- MgSiO$_6$H$_6$ [P1]: r²SCAN ΔH$_f$ -1.7 eV per atom